WC gives WC-type NbN (sheared by +2.4% between the [1-100] and [11-20] axes) an electronic DOS in a window of about ±0.2 eV centered on the Fermi energy of 0.119 states/eV per atom, an E(ε) − E(0) of 3.612 meV per atom and a σ_shear of 4.518 GPa.
DFT-PBE predicts that Ti2AgCu in P4mm has an electronic DOS in a window of about ±0.2 eV centered on the Fermi energy of 0.611 states/eV per atom and a mean Fermi velocity ⟨v_F⟩ of 3.600 10⁵ m/s.
DFT-PBEsol predicts that Cs2SrSiO4 in P-3m1 has an electronic DOS in a window of about ±0.2 eV centered on the Fermi energy of 0.483 states/eV per atom.
DFT (LDA) predicts that MoReSe4 in P-6m2 (on the lattice of MoReS4) has an electronic DOS in a window of about ±0.2 eV centered on the Fermi energy of 0.439 states/eV per atom.
DFT-PBE predicts that W3Mo4 in Fmmm (biaxial ε_∥ = +0.8%, (001) plane) has an electronic DOS in a window of about ±0.2 eV centered on the Fermi energy of 0.570 states/eV per atom, an E(ε) − E(0) of 2.781 meV per atom and a half-trace of the in-plane stress tensor (compression negative) of 3.635 GPa.
DFT-PBE gives Mn2AuZn in P4/mmm (uniaxial [110] strain of +2.25%) (remark: not the ground state) an electronic DOS in a window of about ±0.2 eV centered on the Fermi energy of 0.650 states/eV per atom, a mean Fermi velocity ⟨v_F⟩ of 4.289 10⁵ m/s, a spin polarization near E_F of -46.33 %, a largest on-site spin moment of 3.668 μB, an E(ε) − E(0) of 2.277 meV per atom and a tension-positive uniaxial stress of 1.837 GPa.
DFT-PBE gives LaCeH6 in R-3m (biaxial ε_∥ = -3.6%, (11-20) plane) an electronic DOS in a window of about ±0.2 eV centered on the Fermi energy of 0.882 states/eV per atom, a spin polarization near E_F of 96.18 % and a largest on-site spin moment of 0.892 μB.
DFT-PBEsol gives WSe3 in Imma an electronic DOS in a window of about ±0.2 eV centered on the Fermi energy of 0.539 states/eV per atom.
DFT (LDA) gives hcp Re in P63/mmc an electronic DOS in a window of about ±0.2 eV centered on the Fermi energy of 0.772 states/eV per atom.
DFT-PBE gives NiAl in R-3m an electronic DOS in a window of about ±0.2 eV centered on the Fermi energy of 0.729 states/eV per atom, an intraband plasma frequency ω_p (isotropic average) of 5.641 eV, an in-plane Drude plasma frequency of 5.660 eV, an ω_p ∥ c of 5.603 eV, a ⟨ρλ⟩ (orientational average) of 8.098 10⁻¹⁶ Ω m² and a (ρλ)_ab of 7.764 10⁻¹⁶ Ω m².
DFT-PBE gives rock-salt TiN in Fm-3m an electronic DOS in a window of about ±0.2 eV centered on the Fermi energy of 0.410 states/eV per atom and a mean Fermi velocity ⟨v_F⟩ of 7.199 10⁵ m/s.
DFT-PBEsol predicts that RuCoPtNi in Pmmm (remark: not the ground state) has an electronic DOS in a window of about ±0.2 eV centered on the Fermi energy of 1.629 states/eV per atom, a spin polarization near E_F of -11.01 % and a largest on-site spin moment of 1.315 μB.
MS2 predicts that VW2Ge3Si3 in I4mm has an electronic DOS in a window of about ±0.2 eV centered on the Fermi energy of 0.291 states/eV per atom.
vdW-DF-cx predicts that CuRuIrNi in F-43m has an electronic DOS in a window of about ±0.2 eV centered on the Fermi energy of 1.207 states/eV per atom and a mean Fermi velocity ⟨v_F⟩ of 1.958 10⁵ m/s.
DFT-PBE gives In2AlAsSb2 in P3m1 (biaxial ε_∥ = +0.8%, (0001) plane) (remark: doubtful) an electronic DOS in a window of about ±0.2 eV centered on the Fermi energy of 0.052 states/eV per atom.
DFT-PBEsol gives 4H-Cu in P63/mmc (remark: doubtful) an electronic DOS in a window of about ±0.2 eV centered on the Fermi energy of 0.309 states/eV per atom.